hybrid DFT (HSE06) predicts that tetragonal MgHgS₂ (space group #115) (temperature: 300) has a lattice thermal conductivity (LTC) along the highest-LTC direction, HSE06-BTE, 300 K of 4.11 W m⁻¹ K⁻¹, a κ_L,avg (300 K, isotopically pure, BTE, HSE06) of 3.54 W m⁻¹ K⁻¹, a four-phonon scattering rate normalized to the total rate for heat-carrying phonons at 300 K (BTE at the HSE06 level) of 26.7 %, a HSE06 BTE mean free path Λ_50 at 50% thermal conductivity accumulation at 300 K of 13.7 nm, an aa component of the lattice thermal conductivity tensor at 300 K (phonon Boltzmann equation, DFT-HSE06) of 4.11 W m⁻¹ K⁻¹ and a lattice thermal conductivity along the b axis at 300 K from the Boltzmann transport equation with HSE06 of 4.11 W m⁻¹ K⁻¹.